Computed values

With PBE, we obtain for Nd2Os5Co12 (R-3m, rhombohedral) a heat of formation of 0.04 eV atom⁻¹.

With PBEsol, we obtain for TaNbC2 (R-3m, rhombohedral) a cell volume per atom of 11.0 A^3/atom.

With GW (G0W0 from PBEsol), we obtain for Hf2ZrTiO8 (Amm2) a calculated energy gap of 4.52 eV.

With PBE, we obtain for antiperovskite Sc3BPb (sheared by +3% between the [110] and [001] axes) a density of states N(E) averaged over approximately EF ± 0.2 eV of 0.277 states/eV per atom, an E_strained − E_unstrained of 3.400 meV/atom and a shear stress of 1.763 GPa.

Calculations on DyCrB4 (Pbam, orthorhombic) with PBE yield a unit cell dimension a of 5.931 Å, a unit-cell edge length b of 11.46 Å and a c of 3.441 Å.

Calculations on La2YScO6 (Pm, monoclinic) with HSE03 yield a calculated direct gap Eg,dir of 4.715 eV.

With PBE, we obtain for AuHgPb8 (C222) a volumetric mass density of 10.95 g/cm³, a mean NN distance of 3.019 Å, a unit cell dimension a of 7.143 Å, a unit-cell edge length b of 12.19 Å, a c of 7.156 Å and a mean Pb-site bond distance (CN = 4) of 3.193 Å.

With MACE-MPA-0 (machine-learned potential), we obtain for MnAlO3 (P-1, triclinic) (+2.4% biaxial strain parallel to (001), zero out-of-plane strain) an E_strained − E_unstrained of 15.24 meV/atom and an average in-plane stress (tensile positive) of 9.786 GPa.

With r2SCAN, we obtain for HgSiN2 (P3m1, trigonal) ((11-20) in-plane biaxial strain of +2.4%) an E_strained − E_unstrained of 13.36 meV/atom and an average in-plane stress (tensile positive) of 6.918 GPa.

Calculations on NiAs-type chromium(II) telluride (P63/mmc, hexagonal) with LDA yield a magnetic moment of 1.92 μB per atom. In experiments on it, the saturation moment per atom is 1.2 μB (extrapolated to 0 K).

Calculations on MgLa2GeO6 (P4/mmm, tetragonal) with PBEsol (remark: doubtful) yield a direction-averaged hole mass mh (harmonic mean) of 1.042 m_0.

Calculations on a nanosheet of ScAsSe2Te (constrained to the ScSbSe2Te lattice) with HSEsol yield a calculated direct gap Eg,dir of 0.587 eV.

Calculations on RuSbBr6 (P-31m) with PBE+D3(BJ) yield a magnetic moment of 0.12 μB per atom.

Calculations on Hf3ZrO8 (Amm2, orthorhombic) (sheared by +2.25% between the [010] and [100] axes) with PBE (remark: doubtful) yield a direction-averaged hole mass mh (harmonic mean) of 1.255 m_0.

Calculations on Pd2Sn (P63/mmc, hexagonal) (external pressure of 10 GPa) with PBEsol yield a calculated energy gap of 0.00 eV. When Pd2Sn (C37, Pnma) at ambient pressure is measured, the band gap is 0 eV (a metal, no gap).

With r2SCAN, we obtain for BiSbTe3 (R3m, rhombohedral) a heat of formation of 0.04 eV atom⁻¹.